Computed values

Crystal	Symmetry	Theory	Result
Ta-Ru-Pt compound Ta2RuPt	#123	DFT-r2SCAN	quadrupole coupling size (Ru) 8.86 MHz; highest NQR line (Ru) 2.66 MHz
CaHf2N3	Immm	DFT-r2SCAN	quadrupole coupling size (Hf) 1427 MHz; highest NQR line (Hf) 301 MHz
Sr2Pt4ZnGe3 (strontium platinum zinc germanide)	#115	DFT-r2SCAN	quadrupole coupling size (Zn) 9.31 MHz; highest NQR line (Zn) 2.79 MHz
Ti-Mn-Pt compound TiMn2Pt9	#123	DFT-r2SCAN	quadrupole coupling size (Mn) 1.65 MHz; highest NQR line (Mn) 0.494 MHz
Na3Sr3Bi2Sb (sodium strontium bismuth antimonide)	#189	r2SCAN+rVV10	quadrupole coupling size (Sr) 29.3 MHz; highest NQR line (Sr) 4.88 MHz; field gradient Vzz (Bi) -3.65 ×10²¹ V/m²; field gradient's asymmetry (Bi) 0.00; quadrupole coupling size (Bi) 37.3 MHz; highest NQR line (Bi) 6.21 MHz
LaEuI4 (lanthanum europium iodide)	#15	r2SCAN+rVV10	quadrupole coupling size (Eu) 86.6 MHz; highest NQR line (Eu) 24.8 MHz
Ti-V-Mo compound TiV14Mo	#65	DFT-r2SCAN	quadrupole coupling size (Mo) 1.21 MHz; highest NQR line (Mo) 0.350 MHz
Sc-Ni-Pd compound Sc2Ni2Pd	#127	DFT-r2SCAN	quadrupole coupling size (Ni) 23.1 MHz; highest NQR line (Ni) 11.7 MHz; field gradient Vzz (Pd) 7.33 ×10²¹ V/m²; field gradient's asymmetry (Pd) 0.00; quadrupole coupling size (Pd) 117 MHz; highest NQR line (Pd) 35.1 MHz
SrNiPt	P63/mmc	DFT-r2SCAN	quadrupole coupling size (Ni) 27.9 MHz; highest NQR line (Ni) 13.9 MHz
LiTlThCl6 (lithium thallium thorium chloride)	#163	r2SCAN+rVV10	quadrupole coupling size (Cl) 5.14 MHz; highest NQR line (Cl) 2.91 MHz
Sr3ScTa2O9 (strontium scandium tantalum oxide)	#164	DFT-r2SCAN	quadrupole coupling size (Ta) 74.2 MHz; highest NQR line (Ta) 15.9 MHz
Sc-Zr-Cu compound ScZrCu	#12	DFT-r2SCAN	quadrupole coupling size (Zr) 13.4 MHz; highest NQR line (Zr) 4.02 MHz; field gradient Vzz (Cu) -2.51 ×10²¹ V/m²; field gradient's asymmetry (Cu) 0.28; quadrupole coupling size (Cu) 13.3 MHz; highest NQR line (Cu) 6.75 MHz
LaInTe2 (lanthanum indium telluride)	#38	r2SCAN+rVV10	quadrupole coupling size (In) 254 MHz; highest NQR line (In) 41.9 MHz
La1 Na1 O6 Te2	#15	DFT-r2SCAN	quadrupole coupling size (La) 37.0 MHz; highest NQR line (La) 7.81 MHz; field gradient Vzz (Te) -50.0 ×10²¹ V/m²; field gradient's asymmetry (Te) 0.26
La2Pt4Sb3As	P-4m2	DFT-r2SCAN	quadrupole coupling size (As) 56.2 MHz; highest NQR line (As) 28.1 MHz
beta-titanium tribromide	#193	r2SCAN+U+rVV10	quadrupole coupling size (Br) 119 MHz; highest NQR line (Br) 61.6 MHz
Cu2ZnAlS4 (copper zinc aluminum sulfide)	#121	DFT-r2SCAN	quadrupole coupling size (Zn) 2.02 MHz; highest NQR line (Zn) 0.606 MHz; field gradient Vzz (Al) -0.18 ×10²¹ V/m²; field gradient's asymmetry (Al) 0.00; quadrupole coupling size (Al) 0.650 MHz; highest NQR line (Al) 0.195 MHz
Cs2TiW3O12 (cesium titanium tungsten oxide)	#166	DFT-r2SCAN	quadrupole coupling size (Ti) 8.77 MHz; highest NQR line (Ti) 1.88 MHz; field gradient Vzz (W) -29.5 ×10²¹ V/m²; field gradient's asymmetry (W) 0.29
Cr1 Li1 P2 Se6	#5	r2SCAN+rVV10	quadrupole coupling size (Cr) 1.28 MHz; highest NQR line (Cr) 0.663 MHz; field gradient Vzz (P) -0.142 ×10²¹ V/m²; field gradient's asymmetry (P) 0.93
Sc-Zr-Zn compound ScZr6Zn	#38	DFT-r2SCAN	quadrupole coupling size (Zn) 7.21 MHz; highest NQR line (Zn) 2.11 MHz
Mg-Ru-Zn compound Mg6RuZn12	#148	DFT-r2SCAN	quadrupole coupling size (Ru) 53.2 MHz; highest NQR line (Ru) 15.9 MHz
B1 Ba2 Cl17 Zr6	#87	r2SCAN+rVV10	quadrupole coupling size (B) 0.050 MHz; highest NQR line (B) 0.025 MHz
Mg-Pd-Ga compound Mg8PdGa2	#12	DFT-r2SCAN	quadrupole coupling size (Ga) 12.5 MHz; highest NQR line (Ga) 6.74 MHz
Ti-V-Al compound TiVAl	#12	DFT-r2SCAN	quadrupole coupling size (V) 2.94 MHz; highest NQR line (V) 0.595 MHz; field gradient Vzz (Al) 1.05 ×10²¹ V/m²; field gradient's asymmetry (Al) 0.79; quadrupole coupling size (Al) 3.73 MHz; highest NQR line (Al) 1.02 MHz